Computed values

We ran LDA on antipolar orthorhombic (Pbca) HfO2 with Sc on 6.25% of the cation sites and compensating vacancies on 1.56% of the O sites (stress-free, one quasi-random Hf30Sc2O63 cell) (remark: not checked against measurements) and found that its ΔE vs. Pca2_1 is -14.8 meV per formula unit.
We ran r²SCAN+rVV10 on tetragonal (P42/nmc) HfO2 with Y on 6.25% of the cation sites and compensating vacancies on 1.56% of the O sites (stress-free, one quasi-random Hf30Y2O63 cell) (remark: this method missed its lab check) and found that its ΔE vs. Pca2_1 is 40.8 meV per formula unit.
When tetragonal (P42/nmc) ZrO2 with Bi on 18.8% of the cation sites and compensating vacancies on 4.69% of the O sites (stress-free, one quasi-random Zr26Bi6O61 cell) is calculated with HSE06 on r²SCAN+rVV10 geometries (remark: the same calculation in r2SCAN+rVV10 missed its lab check; a more distorted form of the stress-free polar phase is lower), the ΔE vs. Pca2_1 is -12.6 meV per formula unit.
When lutetium-doped tetragonal Hf0.5Zr0.5O2 (space group P42/nmc) with Lu on 12.5% of its cation sites and compensating vacancies on 3.12% of its O sites (fully relaxed Hf14Zr14Lu4O62 supercell, one special quasi-random structure) is calculated with HSE06 on r²SCAN+rVV10 geometries (remark: the same calculation in r2SCAN+rVV10 missed its lab check), the ΔE vs. Pca2_1 is -5.2 meV per formula unit.
When antipolar o-ZrO2 (Pbca) containing 6.25% Y and 3.12% Ce on a cation basis plus compensating V_O on 1.56% of the O sublattice (fully relaxed Zr29Y2CeO63 supercell, one special quasi-random structure) is calculated with r2SCAN (remark: not checked against measurements), the ΔE vs. Pca2_1 is -3.4 meV per formula unit.
We ran LDA on P21/c Hf0.5Zr0.5O2 with 3.12% of the cations replaced by Ti (fully relaxed Zr16Hf15TiO64 supercell, one special quasi-random structure) (remark: not checked against measurements) and found that its ΔE vs. Pca2_1 is -45.9 meV per formula unit.
When antipolar orthorhombic Pbca Hf0.5Zr0.5O2 with cation fractions of 12.5% lutetium and 12.5% tantalum (fully relaxed Hf12Zr12Lu4Ta4O64 supercell, one special quasi-random structure) is calculated with r2SCAN (remark: not checked against measurements), the ΔE vs. Pca2_1 is -12.6 meV per formula unit.
We ran HSE06 on r²SCAN+rVV10 geometries on antipolar orthorhombic (Pbca) Hf0.5Zr0.5O2 with V on 12.5% of the cation sites and compensating vacancies on 3.12% of the cation sites (stress-free, one quasi-random Zr14Hf13V4O64 cell) (remark: not checked against measurements) and found that its ΔE vs. Pca2_1 is 50.1 meV per formula unit.